When the neutral point defect V$_\text{Nb}$ in C$_6$NbTa$_5$ in P$\bar{3}$m1, No. 164 (48-atom simulation cell) is calculated with PBEsol, the N(E) within ~0.4 eV of E$_F$ is 0.303 states/eV per atom.